Formula, Case, Method, Remark, Island binding energy per atom with respect to well-separated adatoms (> 0 if bound) [eV], Excess energy per atom relative to the bulk metal [eV], "per-atom atomisation energy of the adsorbed cluster into gas-phase atoms, leaving the clean slab [eV]", Reaction energy for dissociation into adsorbed fragments of 2 and 2 atoms [eV]
"a 4-atom Zn cluster on Si(111), with one CH3 on each top Si atom", "lowest form found, unreacted with the surface", PBEsol, the same calculation in r2SCAN+rVV10 missed its lab check, 0.37, 1.17, 0.41, 1.20